DFT results

At the optB86b-vdW level, monoclinic Na6Mn2C2AsPO14 (#6) (remark: doubtful: it includes the strain energy of another functional's geometry) shows an energy of mixing from Na3MnCPO7 and Na3MnCAsO7 in the P21/m structure of 2.104 meV/atom.